Q: What does HSE06 give for a (10-10) film of Sr2Pt3Zn6 (about 13 Å thick (on the ordered crystal's own axes), with Pd for the outermost Pt)?
A: The calculated Eg is 0.00 eV.

Q: What does HSEsol give for the (110) surface plane of cubic RuPdGa2 [Fm-3m] (thickness t = 8.5 Å)?
A: The calculated Eg is 0.00 eV.

Q: What does HISS give for the (110) surface plane of cubic NiBi2 [Pa-3] (thickness t = 9.2 Å)?
A: The calculated Eg is 0.00 eV.

Q: What does r²SCAN give for the (11-20) surface plane of trigonal ordered Hg0.25Zn0.75S0.25Te0.75 [P3m1] (thickness t = 4.2 Å)?
A: The calculated Eg is 2.71 eV.

Q: What does PBEsol give for Mg2La4HgSn [Pmmm]?
A: The calculated Eg is 0.00 eV.

Task: estimate the HSE06 result for the (001) surface plane of triclinic Ti5Mo [P-1] (thickness t = 19.8 Å).
Answer: calculated Eg 0.00 eV

Q: What does PBEsol give for the (100) surface plane of orthorhombic CsBi2F7 [Cmmm] (thickness t = 3.6 Å)?
A: The calculated Eg is 3.90 eV.

Q: What does HISS give for the (001) surface plane of tetragonal AgIn4 [I4/m] (thickness t = 9.8 Å)?
A: The calculated Eg is 0.00 eV.

Q: What does PBEsol give for the (11-20) surface of InAu2SbBi2 [R3m] (4.7 Å film) (remark: doubtful: the gap is so narrow that the bands may be crossed or inverted)?
A: The calculated Eg is 0.02 eV.

Task: estimate the HSE06 result for hexagonal TaRuCo [P6_3/mmc].
Answer: calculated Eg 0.00 eV

Q: What does PBEsol give for monoclinic Ag5Al [C2/m]?
A: The calculated Eg is 0.00 eV.

Q: What does HSE06 give for the (100) surface plane of monoclinic InGa5N6 [C2] (thickness t = 4.9 Å)?
A: The calculated Eg is 2.22 eV.

Task: estimate the HSE12 result for the (110) surface plane of orthorhombic AgBi3O4Br2 [Amm2] (thickness t = 3.9 Å).
Answer: calculated Eg 3.72 eV

Q: What does HSE06 give for monoclinic Nb2Ni7 [C2/m]?
A: The calculated Eg is 0.00 eV.

Q: What does HSE06+D3 give for a sheet of Sc2O2ClBr [Pmm2] (1 layer)?
A: The calculated Eg is 4.88 eV.

Q: What does HSE06 give for the (101) surface plane of tetragonal ordered NbW0.2Mo0.8 [P4/mmm] (thickness t = 9.4 Å)?
A: The calculated Eg is 0.00 eV.

Q: What does r²SCAN give for orthorhombic ordered Ga0.25Al0.75Sb0.5As0.5 [Amm2]?
A: The calculated Eg is 0.81 eV.

Task: estimate the HSE06 result for a (11-20) slab of LaRhGe (around 8 Å in thickness, indices relative to the ordered structure's axes, outermost Ge exchanged for Si).
Answer: calculated Eg 0.00 eV

Q: What does r²SCAN give for a (110) slab of Fr3Bi (approximately 10 Å thick, with Cs on the outermost Fr sites)?
A: The calculated Eg is 0.00 eV.

Task: estimate the r²SCAN result for the (100) surface plane of orthorhombic LaGa2Al4 [Cmmm] (thickness t = 10.6 Å).
Answer: calculated Eg 0.00 eV

Task: estimate the HSE06 result for monoclinic BiCuO2 [C2/m].
Answer: calculated Eg 1.74 eV

Task: estimate the WC result for a (0001) slab of Pt2AuSn4 (approximately 9 Å thick, indexed in the unit cell of the ordered structure).
Answer: calculated Eg 0.00 eV

Task: estimate the GAM result for monoclinic Mg4Pd6BiSb [C2/m].
Answer: calculated Eg 0.00 eV

Q: What does HSE06 give for hexagonal barium monosulfide [P6_3/mmc]?
A: The calculated Eg is 2.85 eV.
When BaS (rock salt, Fm-3m) is measured, the band gap is 3.8 eV (indirect).